Q: What does r2SCAN give for Na2RhF5 (space group Cmcm)?
A: The E_hull is 59 meV per atom, the E_coh is 3.89 eV atom⁻¹ and the calculated density is 3.35 g/cm³.

Task: estimate the r2SCAN result for RhSnV6 (space group Pm-3) (remark: metallic, and in good metals electrons carry most of the heat).
Answer: ratio of bulk to shear moduli (K/G) 1.88, longitudinal wave velocity 6.02 km s⁻¹, shear sound velocity 3.36 km s⁻¹, vm 3.74 km s⁻¹, Debye temp. 459 K and minimum phonon thermal conductivity 1.2 W/(m·K)

Q: What does r2SCAN give for BBiTi3 (space group Cmcm)?
A: The volume-specific absorption cross-section σ_abs/V of a small sphere in H₂O (400–700 nm) is 14 μm²/μm³ and the volume-specific absorption cross-section σ_abs/V of a small sphere in H₂O (700–1350 nm) is 5.4 μm²/μm³.

Task: estimate the r2SCAN+rVV10 result for AgBaSe3Y (space group P21/m).
Answer: ΔEf -1.8 eV atom⁻¹